Calculated properties

Q: What does HSE06 + SOC give for holes in the valence band of wurtz-stannite HgCu₂SiS₄?
A: The S (900 K, doping 1e+18 cm⁻³) is 742 μV/K, the S (900 K, doping 1e+19 cm⁻³) is 544 μV/K, the S (900 K, doping 1e+20 cm⁻³) is 348 μV/K and the S (900 K, doping 1e+21 cm⁻³) is 171 μV/K.

Task: estimate the r²SCAN + SOC result for holes in the valence band of BaCaS₂O₈ in P3̄m1, trigonal.
Answer: S (900 K, doping 1e+18 cm⁻³) 818 μV/K, S (900 K, doping 1e+19 cm⁻³) 620 μV/K, S (900 K, doping 1e+20 cm⁻³) 422 μV/K and S (900 K, doping 1e+21 cm⁻³) 230 μV/K

Task: estimate the HSE06 + SOC result for n-type carriers in PtBa₅Se₄ in I4/mmm, tetragonal.
Answer: S (900 K, doping 1e+18 cm⁻³) -560 μV/K, S (900 K, doping 1e+19 cm⁻³) -362 μV/K and S (900 K, doping 1e+20 cm⁻³) -166 μV/K

Q: What does HSE06 + SOC give for holes in MgAl2Cl8 in C2/c (remark: The holes are so heavy that they may hop rather than move in bands, which the calculation assumes)?
A: The S (900 K, doping 1e+18 cm⁻³) is 837 μV/K, the S (900 K, doping 1e+19 cm⁻³) is 638 μV/K, the S (900 K, doping 1e+20 cm⁻³) is 440 μV/K and the S (900 K, doping 1e+21 cm⁻³) is 241 μV/K.

Task: estimate the HSE06 + SOC result for electrons in Zn4P6N12S in I-43m.
Answer: S (900 K, doping 1e+18 cm⁻³) -673 μV/K, S (900 K, doping 1e+19 cm⁻³) -476 μV/K, S (900 K, doping 1e+20 cm⁻³) -286 μV/K and S (900 K, doping 1e+21 cm⁻³) -139 μV/K

Q: What does r²SCAN + SOC give for holes in CuAsO3 in R-3 (remark: The undoped crystal's own electrons and holes change the coefficient by 10 μV/K or more up to 10²¹ per cm³ at 300 K, up to 10²¹ at 600 K and up to 10²¹ at 900 K, and the second set's often at heavier doping and lower temperature too. Those values, of which some even have their sign reversed, hang on the overlap, and on giving electrons and holes the same relaxation time. r2SCAN can close a real gap. HSE06 gives these bands a gap of 0.80 eV; The holes are so heavy that they may hop rather than move in bands, which the calculation assumes)?
A: The S (900 K, doping 1e+18 cm⁻³) is -66 μV/K, the S (900 K, doping 1e+19 cm⁻³) is -66 μV/K, the S (900 K, doping 1e+20 cm⁻³) is -67 μV/K and the S (900 K, doping 1e+21 cm⁻³) is -66 μV/K.

Q: What does r²SCAN + SOC give for holes in SrYAl3O7 in Cmm2 (remark: The holes are so heavy that they may hop rather than move in bands, which the calculation assumes)?
A: The S (900 K, doping 1e+18 cm⁻³) is 831 μV/K, the S (900 K, doping 1e+19 cm⁻³) is 633 μV/K, the S (900 K, doping 1e+20 cm⁻³) is 435 μV/K and the S (900 K, doping 1e+21 cm⁻³) is 240 μV/K.

Q: What does r²SCAN + SOC give for n-type carriers in VCu₂AgSe₄ in P4̄2m, tetragonal (remark: The undoped crystal's own electrons and holes change the coefficient by 10 μV/K or more up to 10¹⁸ per cm³ at 600 K and up to 10¹⁹ at 900 K, and the second set's often at heavier doping and lower temperature too. Those values, of which some even have their sign reversed, hang on the gap, and on giving electrons and holes the same relaxation time. r2SCAN usually makes a gap too narrow. HSE06 gives these bands a gap of 1.59 eV)?
A: The S (900 K, doping 1e+18 cm⁻³) is 356 μV/K, the S (900 K, doping 1e+19 cm⁻³) is -246 μV/K, the S (900 K, doping 1e+20 cm⁻³) is -425 μV/K and the S (900 K, doping 1e+21 cm⁻³) is -237 μV/K.

Q: What does r²SCAN + SOC give for holes in the valence band of hexagonal strontium aluminate in P6₃, hexagonal?
A: The S (900 K, doping 1e+18 cm⁻³) is 800 μV/K, the S (900 K, doping 1e+19 cm⁻³) is 602 μV/K, the S (900 K, doping 1e+20 cm⁻³) is 404 μV/K and the S (900 K, doping 1e+21 cm⁻³) is 209 μV/K.

Task: estimate the HSE06 + SOC result for n-type carriers in calcium orthostannate (Ca₂SnO₄) in Pbam, orthorhombic.
Answer: S (900 K, doping 1e+18 cm⁻³) -515 μV/K, S (900 K, doping 1e+19 cm⁻³) -319 μV/K and S (900 K, doping 1e+20 cm⁻³) -142 μV/K

Q: What does r²SCAN + SOC give for n-type carriers in InAuHf in F4̄3m, cubic (remark: The undoped crystal's own electrons and holes change the coefficient by 10 μV/K or more up to 10¹⁹ per cm³ at 600 K and up to 10²⁰ at 900 K, and the second set's often at heavier doping and lower temperature too. Those values hang on the gap, and on giving electrons and holes the same relaxation time. HSE06 gives these bands a gap of 0.51 eV)?
A: The S (900 K, doping 1e+18 cm⁻³) is -164 μV/K, the S (900 K, doping 1e+19 cm⁻³) is -224 μV/K, the S (900 K, doping 1e+20 cm⁻³) is -252 μV/K and the S (900 K, doping 1e+21 cm⁻³) is -102 μV/K.

Q: What does r²SCAN + SOC give for n-type carriers in strontium orthogermanate (Sr₂GeO₄) in P2₁/c, monoclinic?
A: The S (900 K, doping 1e+18 cm⁻³) is -523 μV/K, the S (900 K, doping 1e+19 cm⁻³) is -327 μV/K and the S (900 K, doping 1e+20 cm⁻³) is -148 μV/K.

Q: What does r²SCAN + SOC give for n-type carriers in Y₃Si₆N₁₁ in P4bm, tetragonal?
A: The S (900 K, doping 1e+18 cm⁻³) is -758 μV/K, the S (900 K, doping 1e+19 cm⁻³) is -559 μV/K, the S (900 K, doping 1e+20 cm⁻³) is -361 μV/K and the S (900 K, doping 1e+21 cm⁻³) is -162 μV/K.

Q: What does HSE06 + SOC give for n-type carriers in InAsS₃ in Cmc2₁, orthorhombic?
A: The S (900 K, doping 1e+18 cm⁻³) is -606 μV/K, the S (900 K, doping 1e+19 cm⁻³) is -409 μV/K, the S (900 K, doping 1e+20 cm⁻³) is -223 μV/K and the S (900 K, doping 1e+21 cm⁻³) is -96 μV/K.

Q: What does HSE06 + SOC give for n-type carriers in phospham (PN₂H) in P2₁2₁2₁, orthorhombic?
A: The S (900 K, doping 1e+18 cm⁻³) is -705 μV/K, the S (900 K, doping 1e+19 cm⁻³) is -507 μV/K, the S (900 K, doping 1e+20 cm⁻³) is -313 μV/K and the S (900 K, doping 1e+21 cm⁻³) is -136 μV/K.

Q: What does HSE06 + SOC give for n-type carriers in SnZrCa₂O₆ in R3, rhombohedral?
A: The S (900 K, doping 1e+18 cm⁻³) is -708 μV/K, the S (900 K, doping 1e+19 cm⁻³) is -510 μV/K, the S (900 K, doping 1e+20 cm⁻³) is -314 μV/K and the S (900 K, doping 1e+21 cm⁻³) is -135 μV/K.

Q: What does HSE06 + SOC give for electrons in vacancy-ordered double perovskite Cs2PtCl6 in Fm-3m?
A: The S (900 K, doping 1e+18 cm⁻³) is -698 μV/K, the S (900 K, doping 1e+19 cm⁻³) is -500 μV/K, the S (900 K, doping 1e+20 cm⁻³) is -303 μV/K and the S (900 K, doping 1e+21 cm⁻³) is -119 μV/K.

Q: What does r²SCAN + SOC give for n-type carriers in CuBaSeF in P4/nmm, tetragonal?
A: The S (900 K, doping 1e+18 cm⁻³) is -556 μV/K, the S (900 K, doping 1e+19 cm⁻³) is -360 μV/K and the S (900 K, doping 1e+20 cm⁻³) is -177 μV/K.

Task: estimate the HSE06 + SOC result for holes in the valence band of Sr₃Li₄Ge₂N₆ in C2/m, monoclinic.
Answer: S (900 K, doping 1e+18 cm⁻³) 735 μV/K, S (900 K, doping 1e+19 cm⁻³) 536 μV/K, S (900 K, doping 1e+20 cm⁻³) 340 μV/K and S (900 K, doping 1e+21 cm⁻³) 158 μV/K

Task: estimate the r²SCAN + SOC result for holes in the valence band of Cd₂HgTe₂Se in Cmc2₁, orthorhombic (remark: The undoped crystal's own electrons and holes change the coefficient by 10 μV/K or more up to 10¹⁸ per cm³ at 600 K and up to 10¹⁹ at 900 K, and the second set's often at heavier doping and lower temperature too. Those values, of which some even have their sign reversed, hang on the gap, and on giving electrons and holes the same relaxation time. r2SCAN usually makes a gap too narrow. HSE06 gives these bands a gap of 0.78 eV).
Answer: S (900 K, doping 1e+18 cm⁻³) -132 μV/K, S (900 K, doping 1e+19 cm⁻³) 356 μV/K, S (900 K, doping 1e+20 cm⁻³) 243 μV/K and S (900 K, doping 1e+21 cm⁻³) 87 μV/K

Task: estimate the r²SCAN + SOC result for n-type carriers in Si₂SeS₃ in Cm, monoclinic.
Answer: S (900 K, doping 1e+18 cm⁻³) -669 μV/K, S (900 K, doping 1e+19 cm⁻³) -471 μV/K, S (900 K, doping 1e+20 cm⁻³) -276 μV/K and S (900 K, doping 1e+21 cm⁻³) -108 μV/K

Task: estimate the HSE06 + SOC result for electrons in Bi6HfO8(PO4)2 in C2.
Answer: S (900 K, doping 1e+18 cm⁻³) -633 μV/K, S (900 K, doping 1e+19 cm⁻³) -434 μV/K, S (900 K, doping 1e+20 cm⁻³) -237 μV/K and S (900 K, doping 1e+21 cm⁻³) -60 μV/K

Q: What does r²SCAN + SOC give for holes in the valence band of rock-salt rubidium fluoride in Fm3̄m, cubic?
A: The S (900 K, doping 1e+18 cm⁻³) is 995 μV/K, the S (900 K, doping 1e+19 cm⁻³) is 797 μV/K, the S (900 K, doping 1e+20 cm⁻³) is 598 μV/K and the S (900 K, doping 1e+21 cm⁻³) is 399 μV/K.

Task: estimate the r²SCAN + SOC result for n-type carriers in InSiSe₃ in P3̄1m, trigonal.
Answer: S (900 K, doping 1e+18 cm⁻³) -459 μV/K, S (900 K, doping 1e+19 cm⁻³) -277 μV/K and S (900 K, doping 1e+20 cm⁻³) -168 μV/K

Task: estimate the r²SCAN + SOC result for electrons in Cu3TaSe3S in R3m.
Answer: S (900 K, doping 1e+18 cm⁻³) -744 μV/K, S (900 K, doping 1e+19 cm⁻³) -546 μV/K, S (900 K, doping 1e+20 cm⁻³) -348 μV/K and S (900 K, doping 1e+21 cm⁻³) -152 μV/K

Q: What does HSE06 + SOC give for n-type carriers in ZnPSeS₂ in C2/m, monoclinic?
A: The S (900 K, doping 1e+18 cm⁻³) is -553 μV/K, the S (900 K, doping 1e+19 cm⁻³) is -362 μV/K, the S (900 K, doping 1e+20 cm⁻³) is -213 μV/K and the S (900 K, doping 1e+21 cm⁻³) is -131 μV/K.

Q: What does HSE06 + SOC give for electrons in SrBiO2I in Cmcm?
A: The S (900 K, doping 1e+18 cm⁻³) is -681 μV/K, the S (900 K, doping 1e+19 cm⁻³) is -482 μV/K, the S (900 K, doping 1e+20 cm⁻³) is -285 μV/K and the S (900 K, doping 1e+21 cm⁻³) is -102 μV/K.

Q: What does r²SCAN + SOC give for n-type carriers in soluble anhydrite (calcium sulphate) in P6₂22, hexagonal?
A: The S (900 K, doping 1e+18 cm⁻³) is -582 μV/K, the S (900 K, doping 1e+19 cm⁻³) is -384 μV/K, the S (900 K, doping 1e+20 cm⁻³) is -196 μV/K and the S (900 K, doping 1e+21 cm⁻³) is -60 μV/K.

Task: estimate the HSE06 + SOC result for n-type carriers in copper indium selenophosphate (CuInP₂Se₆) in P3̄1c, trigonal.
Answer: S (900 K, doping 1e+18 cm⁻³) -460 μV/K, S (900 K, doping 1e+19 cm⁻³) -271 μV/K and S (900 K, doping 1e+20 cm⁻³) -141 μV/K

Task: estimate the r²SCAN + SOC result for electrons in HfMo2O8 in P-3m1.
Answer: S (900 K, doping 1e+18 cm⁻³) -724 μV/K, S (900 K, doping 1e+19 cm⁻³) -526 μV/K, S (900 K, doping 1e+20 cm⁻³) -330 μV/K and S (900 K, doping 1e+21 cm⁻³) -152 μV/K

Task: estimate the r²SCAN + SOC result for n-type carriers in copper diphosphide (CuP₂) in P2₁/c, monoclinic (remark: The undoped crystal's own electrons and holes change the coefficient by 10 μV/K or more up to 10¹⁸ per cm³ at 900 K, and the second set's often at heavier doping and lower temperature too. Those values hang on the gap, and on giving electrons and holes the same relaxation time. r2SCAN usually makes a gap too narrow. HSE06 gives these bands a gap of 1.52 eV).
Answer: S (900 K, doping 1e+18 cm⁻³) -363 μV/K, S (900 K, doping 1e+19 cm⁻³) -497 μV/K, S (900 K, doping 1e+20 cm⁻³) -310 μV/K and S (900 K, doping 1e+21 cm⁻³) -157 μV/K

Q: What does HSE06 + SOC give for n-type carriers in rubidium lithium molybdate (RbLiMoO₄) in Cc, monoclinic (remark: The electrons are so heavy that they may hop rather than move in bands, which the calculation assumes)?
A: The S (900 K, doping 1e+18 cm⁻³) is -833 μV/K, the S (900 K, doping 1e+19 cm⁻³) is -635 μV/K, the S (900 K, doping 1e+20 cm⁻³) is -436 μV/K and the S (900 K, doping 1e+21 cm⁻³) is -237 μV/K.